* Al3B3N5Sb in Cm: r²SCAN+D3(BJ) volume 14.6 A^3/atom
* Cu in Fm3̄m: AM05 stiffness matrix element C44 100.8 GPa, Poisson's ratio (Hill) 0.338, longitudinal wave velocity of the polycrystalline aggregate 5.264 km s⁻¹, transverse acoustic velocity vT in polycrystalline form 2.604 km s⁻¹, θD from elastic constants 389.1 K; vs experiment: C44 = 75.6 GPa (cubic, single crystal), Poisson's ratio = 0.33 (polycrystal, cast), longitudinal speed of sound = 4600 m/s (293 K), transverse speed of sound = 2260 m/s, or 2.26 km/s (mean value), Debye temperature = 310 K (fcc, X-ray diffraction)